Computed values

According to revTPSS, trigonal Sn2TiSSe5 (P3m1) (remark: doubtful: it includes the strain energy of another functional's geometry) has a formation energy per atom of -0.7 eV/atom. At the r2SCAN level, trigonal Pt5Ni2Si2Ge2 (P3m1) shows a formation energy per atom of -0.4 eV/atom. At the rVV10 level, cubic LiZrRhPb (F-43m) shows a formation energy per atom of -0.5 eV/atom. At the vdW-DF2 level, cubic carbon diselenide (Pa-3) shows a formation energy per atom of 1.5 eV/atom.